| Compound | Symmetry | Case | Theory | Remark | Result |
|---|---|---|---|---|---|
| NbSSe | - | 2D slab, +1% biaxial strain in its plane | DFT-PBEsol | - | density of states within about 0.2 eV of the Fermi level 0.909 states/eV per atom; energy relative to the unstrained cell 2.520 meV/atom; mean in-plane stress, positive in tension 1.339 N/m |
| Mo2WNbS5Se3 | - | 2D slab, -2% biaxial strain in its plane | DFT-PBE | - | density of states within about 0.2 eV of the Fermi level 0.447 states/eV per atom; energy relative to the unstrained cell 12.46 meV/atom; mean in-plane stress, positive in tension -2.917 N/m |
| TaSTe | P-6m2 | - | r2SCAN+rVV10 | - | density of states within about 0.2 eV of the Fermi level 1.099 states/eV per atom |
| tetragonal intermetallic TiTaCo6 | P4/mmm | - | DFT-PBE | - | density of states within about 0.2 eV of the Fermi level 1.016 states/eV per atom |
| monoclinic Ru2Pt2GeSi3 | Pm | - | DFT-PBE | doubtful | density of states within about 0.2 eV of the Fermi level 0.110 states/eV per atom |
| Ti3MoSi3Ge | Pm | -3% uniaxial strain along [100] | r2SCAN+rVV10 | - | density of states within about 0.2 eV of the Fermi level 0.524 states/eV per atom |
| rhombohedral MoNaSO | R3m | +2% biaxial strain in the (0001) plane, other dimensions held | PW91 | - | density of states within about 0.2 eV of the Fermi level 0.455 states/eV per atom; mean Fermi velocity 4.270 10⁵ m/s |
| cubic intermetallic HfPb | Pm-3m | - | DFT-PBE | - | density of states within about 0.2 eV of the Fermi level 1.304 states/eV per atom |
| trigonal Hf3CN2 | P-3m1 | +2% uniaxial strain along [0001], other dimensions held | optB88-vdW | - | density of states within about 0.2 eV of the Fermi level 0.264 states/eV per atom |
| rhombohedral Pb5Si3 (lead silicide) | R3m | - | DFT-PBEsol | - | density of states within about 0.2 eV of the Fermi level 0.171 states/eV per atom |
| MoReS4 (molybdenum rhenium sulfide) | - | 2D slab | DFT-r2SCAN | - | density of states within about 0.2 eV of the Fermi level 0.467 states/eV per atom |
| W2NbS5Se | - | 2D slab, +3% uniaxial strain along a shortest lattice vector | DFT-r2SCAN | - | density of states within about 0.2 eV of the Fermi level 0.296 states/eV per atom |
| TiN | Fm-3m | on the lattice of ZrN | DFT (LDA) | - | density of states within about 0.2 eV of the Fermi level 0.558 states/eV per atom; mean Fermi velocity 5.689 10⁵ m/s |
| rhombohedral intermetallic RuIr | R-3m | - | PW91 | - | density of states within about 0.2 eV of the Fermi level 0.895 states/eV per atom; mean Fermi velocity 7.078 10⁵ m/s |
| orthorhombic intermetallic PtNi3 | Pmmm | +1.6% uniaxial strain along [010] | WC | - | density of states within about 0.2 eV of the Fermi level 1.573 states/eV per atom; spin polarisation near the Fermi level -72.51 %; largest spin moment on one atom 0.698 μB |
| TaMoTe4 | - | sheet | rev-vdW-DF2 | - | density of states within about 0.2 eV of the Fermi level 0.401 states/eV per atom |
| orthorhombic Zr2Sr2P3Cl3 | Amm2 | - | DFT-PBEsol | doubtful | density of states within about 0.2 eV of the Fermi level 0.109 states/eV per atom |
| SnCaSe2Te | - | 2D slab, on the lattice of PbSnSe2Te | DFT-r2SCAN | - | density of states within about 0.2 eV of the Fermi level 0.829 states/eV per atom |
| Ge7C | P3m1 | -1.6% biaxial strain in the (0001) plane | DFT-r2SCAN | doubtful: the k-mesh, or the interpolation on it, may be too coarse | density of states within about 0.2 eV of the Fermi level 0.068 states/eV per atom |
| rhombohedral Hg2Mn2S3Se | R3m | - | DFT-PBE | not the ground state; doubtful | density of states within about 0.2 eV of the Fermi level 0.043 states/eV per atom; spin polarisation near the Fermi level 39.17 % |
| NaBaNbBiO6 | F-43m | - | LAK | - | density of states within about 0.2 eV of the Fermi level 0.164 states/eV per atom |
| hexagonal intermetallic Au3Cu3Sn2 | P-6m2 | +2% biaxial strain in the (0001) plane | DFT-r2SCAN | - | density of states within about 0.2 eV of the Fermi level 0.266 states/eV per atom; mean in-plane stress, positive in tension 1.444 GPa |
| orthorhombic CdPbSeTe | Amm2 | on the lattice of HgCdSeTe | DFT-PBEsol | - | density of states within about 0.2 eV of the Fermi level 0.130 states/eV per atom |
| tetragonal Ti2Sr2Sb2OF2 | I4/mmm | +1.5% biaxial strain in the (001) plane, other dimensions held | rev-vdW-DF2+U | - | density of states within about 0.2 eV of the Fermi level 0.394 states/eV per atom |
| orthorhombic intermetallic In3Ga | Cmmm | -4.5% biaxial strain in the (100) plane | DFT (LDA) | - | density of states within about 0.2 eV of the Fermi level 0.458 states/eV per atom; mean Fermi velocity 10.80 10⁵ m/s |
| Ag | Im-3m | - | WC+SOC | - | density of states within about 0.2 eV of the Fermi level 0.280 states/eV per atom; mean Fermi velocity 13.74 10⁵ m/s |
| trigonal WSnTe4 (tungsten tin telluride) | P3m1 | - | WC+SOC | doubtful: the result may have an error that comes from the set-up or the analysis | density of states within about 0.2 eV of the Fermi level 0.633 states/eV per atom |
| hexagonal Ti4MoN5 (titanium molybdenum nitride) | P-6m2 | - | revPBE | - | density of states within about 0.2 eV of the Fermi level 0.791 states/eV per atom |
| trigonal NbPbC2 (niobium lead carbide) | P-3m1 | - | DFT-r2SCAN | - | density of states within about 0.2 eV of the Fermi level 0.334 states/eV per atom |
| tetragonal intermetallic Al2CoCu | P4/mmm | - | DFT-r2SCAN | - | density of states within about 0.2 eV of the Fermi level 0.446 states/eV per atom; mean Fermi velocity 4.479 10⁵ m/s |
| RuCS | Pmn21 | -3.6% biaxial strain in the (100) plane, other dimensions held | DFT-PBE | - | density of states within about 0.2 eV of the Fermi level 0.255 states/eV per atom; energy relative to the unstrained cell 63.61 meV/atom; mean in-plane stress, positive in tension -25.90 GPa |
| D023 Al3Hf | - | +2% uniaxial strain along [001], other dimensions held | DFT-PBEsol | - | density of states within about 0.2 eV of the Fermi level 0.270 states/eV per atom; energy relative to the unstrained cell 4.165 meV/atom; uniaxial stress, positive in tension 4.104 GPa |